| Crystal | System | Theory | d_min(Sb–B), q = 0 [angstrom] | Displacement of Sb from the lattice site in charge state 0 [angstrom] |
|---|---|---|---|---|
| c-boron monophosphide | Sb dopant on a P site | HSE06 | 2.13 | 0.01 |